Computed values

compound	functional	remark	electron barrier [eV]	hole barrier [eV]
amorphous Nb2O5 on InGaAs2	r2SCAN with hybrid band edges	a learned potential made the glass; this method failed its lab check	1.499	3.249